Computed values

When the etch step *Ga + *OH + HF(g) + HF(g) → *Ga-F + HF(g) + H2O(g) (HF turning OH into H2O, with a second HF as the proton's relay, with its F going to Ga) on amorphous InGaZnO4 with 6.9 OH per nm² (1.16 nm² cell) is calculated with rev-vdW-DF2//r2SCAN+rVV10 (remark: not checked against measurements; one patch of a glass that a learned potential made; the product is barely a minimum; the surface is metastable, as it has a lower form), the ΔE_rxn (separated reactants → adsorbed products, before desorption) is -1.66 eV and the desorption energy of the two gaseous products together is 1.30 eV. We ran ωB97M-V//r2SCAN+rVV10 on the reaction Cl* + H* → HCl(g) (recombinative desorption; both atoms leave one Ge atom) with both atoms from the first of two neighbouring top atoms that aren't dimerised (GeH-Cl and GeH-H) on otherwise H-covered Si(001)-2×1, with its top three layers of Ge (2.36 nm² cell) (remark: not checked against measurements) and found that its reaction energy ΔEr to the isolated products is 1.52 eV, its ΔE(ads. products), pre-desorption reaction energy is 1.37 eV and its desorption energy of the gas-phase product is 0.15 eV.